| Crystal | Theory | Remark | Result |
|---|---|---|---|
| Pt₂Ge/Si (001) contact | r2SCAN with HSE06 band edges | - | n-SBH 0.673 eV; p-SBH 0.446 eV |
| 1L GeSe in contact with TaC (100) | r2SCAN+rVV10 with HSE06 band edges | this method failed a lab check: a barrier's change between two contacts, against spectra | n-SBH 0.450 eV; p-SBH 1.42 eV |
| PdSi/InP (110) contact | r2SCAN with HSE06 band edges | this method failed a lab check: a barrier's change between two contacts on one III–V crystal; this method failed a lab check: a barrier's change between two nitrides or other such compounds on Si or Ge | n-SBH 0.361 eV; p-SBH 0.975 eV |
| Fm-3m NiSi2(111) on Fd-3m C(111) | r2SCAN+rVV10 with HSE06 band edges | this method failed a lab check: a barrier's change between two metals on one substrate | n-SBH 4.31 eV; p-SBH 0.994 eV |
| LaSn₃ (100) (Pm3̄m) on top of BaSnF₆ (011̄2) (R3̄) | r2SCAN+rVV10 with HSE06 band edges | this method failed a lab check: a barrier's change between two metals on one substrate | n-SBH 0.805 eV; p-SBH 6.95 eV |
| Imm2 Cu2GeTe3(010) on F-43m AlSb(100), fit 2 | r2SCAN+rVV10 with HSE06 band edges | this method failed a lab check: a barrier's change between two metals on one substrate | n-SBH 1.38 eV; p-SBH 0.179 eV |
| 1L ZrSe₂ in contact with HfN (100) | r2SCAN+rVV10 with HSE06 band edges | this method failed a lab check: a barrier's change between two contacts, against spectra | n-SBH 0.189 eV; p-SBH 0.853 eV |
| Ir (001) coating on ZnGa₂O₄ (001) | r2SCAN+rVV10 with HSE06 band edges | - | n-SBH 1.54 eV |
| Au (110) (Fm3̄m) on top of ScF₃ (110) (Pm3̄m), coincidence cell 2 | r2SCAN+rVV10 with HSE06 band edges | this method failed a lab check: a barrier's change between two metals on one substrate | n-SBH 2.38 eV; p-SBH 6.42 eV |
| Rh (111) (Fm3̄m) on top of GaTe (201̄) (C2/m) | r2SCAN+rVV10 with HSE06 band edges | this method failed a lab check: a barrier's change between two metals on one substrate | n-SBH 0.871 eV; p-SBH 0.779 eV |
| Ti (0001) (P6₃/mmc) on top of BeS (110) (F4̄3m) | r2SCAN+rVV10 with HSE06 band edges | this method failed a lab check: a barrier's change between two metals on one substrate | n-SBH 1.14 eV; p-SBH 2.93 eV |
| 1L GaS in contact with TiN (110) | r2SCAN+rVV10 with HSE06 band edges | the sheet didn't stay whole; this method failed a lab check: a barrier's change between two contacts, against spectra | n-SBH 0.979 eV; p-SBH 2.29 eV |
| Fd-3m LuRh2(100) on Pmc21 AlGaN2(100) [wurtzite (11-20)] | r2SCAN+rVV10 with HSE06 band edges | this method failed a lab check: a barrier's change between two metals on one substrate | n-SBH 2.36 eV; p-SBH 2.03 eV |
| Cr (110) coating on YAlO₃ (100) | r2SCAN+rVV10 with HSE06 band edges | - | n-SBH 2.55 eV |
| Pnma SrNbO3(010) on Pnma SrHfO3(010) | r2SCAN+rVV10 with HSE06 band edges | this method failed a lab check: a barrier's change between two metals on one substrate | n-SBH 1.03 eV; p-SBH 4.71 eV |
| P63/mmc Ti(10-10) on P63mc BeO(11-20) | r2SCAN+rVV10 with HSE06 band edges | this method failed a lab check: a barrier's change between two metals on one substrate | n-SBH 4.32 eV; p-SBH 5.28 eV |